When an O atom (bonded to 1 In and 2 Ga at 1.86 to 2.21 Å) in InGaZnO4 in the amorphous state (defect-free, quenched sample 1) is calculated with r2SCAN with semicore states (remark: such values missed their lab check; a learned potential made the glass), the ¹⁷O quadrupolar coupling constant C_Q is 4.87 MHz.